Calculated properties

compound; symmetry; case; method; remark; electron affinity [eV]
Ge₅Si(101̄1); P6̄2m, no. 189; 8.8 Å film, hydrogen-capped; r2SCAN; -; 3.18
SbVO₄(001); P2₁/c, no. 14; 7.7 Å film; HSE06; "not the ground state; doubtful"; 4.71